Formula  Symmetry  System  Method  ΔE_sub [eV]
SrNi3Al2  P6/mmm  Zn substituting for Al, 1 in 12  r2SCAN meta-GGA  0.63